DFT results

HSE06+D3 predicts that Ge3Se5F2 (P2_1) has a calculated band gap of 2.3 eV.
HSE predicts that AgMgInTe3 (C2221) has a calculated band gap of 1.6 eV.
HSE predicts that BaTiF6 (barium hexafluorotitanate) (R-3m) has a calculated band gap of 6.7 eV.
HSE predicts that Ir2Si2O7 (C2/m) has a calculated band gap of 2.9 eV.